Computed values

Within HSE, CsTaBr6 [C2/m] is found to have a mass per unit volume of 3.932 g/cc, a nearest-neighbor distance averaged over all atoms of 2.678 Å, an a-axis length of 11.23 Å, a b of 8.105 Å, a lattice constant c of 9.086 Å and a conventional unit cell angle β of 125.9 deg.

Within r²SCAN, Pb3Zn4S5Se2 [R3m] is found to have a mass per unit volume of 5.529 g/cc, a nearest-neighbor distance averaged over all atoms of 2.494 Å, an a-axis length of 3.925 Å, a lattice constant c of 81.13 Å and a mean distance d_avg of the 4 nearest atoms from the Pb site of 2.908 Å.

Li2AlGaSe2Te2 [P1] was studied in GGA-PBEsol, where its mass per unit volume equals 4.164 g/cc, its nearest-neighbor distance averaged over all atoms equals 2.469 Å, its a-axis length equals 7.179 Å, its b equals 7.263 Å, its lattice constant c equals 8.502 Å and its mean distance d_avg of the 4 nearest atoms from the Al site equals 2.542 Å.

Within r²SCAN, Zr4NiPt3Ge4 [Pm] is found to have a mass per unit volume of 10.73 g/cc, a nearest-neighbor distance averaged over all atoms of 2.585 Å, an a-axis length of 6.667 Å, a b of 3.957 Å, a lattice constant c of 7.622 Å and a conventional unit cell angle β of 90.28 deg.

Within GGA-PBEsol, LaMn2Sn2 [I4/mmm] (remark: not the ground state) is found to have a mass per unit volume of 7.216 g/cc, a nearest-neighbor distance averaged over all atoms of 2.800 Å, an a-axis length of 4.389 Å, a lattice constant c of 11.62 Å and a mean distance d_avg of the 8 nearest atoms from the La site of 3.416 Å.

Within r²SCAN, ScTa2In4 [I4/mmm] is found to have a mass per unit volume of 9.738 g/cc, a nearest-neighbor distance averaged over all atoms of 2.924 Å, an a-axis length of 7.179 Å, a lattice constant c of 5.732 Å and a mean distance d_avg of the 9 nearest atoms from the In site of 2.966 Å.

A15 V3Au [Pm-3n] (-2% [110] uniaxial strain) was studied in r²SCAN, where its mass per unit volume equals 10.28 g/cc, its nearest-neighbor distance averaged over all atoms equals 2.480 Å, its shortest bond length from V to its first coordination sphere equals 2.405 Å, its longest center-to-vertex distance in the V coordination polyhedron equals 3.005 Å and its ⟨ε_⊥⟩ equals 0.716 %.

WRhCoCu [F-43m] was studied in r²SCAN, where its mass per unit volume equals 13.00 g/cc, its nearest-neighbor distance averaged over all atoms equals 2.570 Å, its a-axis length equals 5.935 Å and its mean distance d_avg of the 8 nearest atoms from the W site equals 2.570 Å.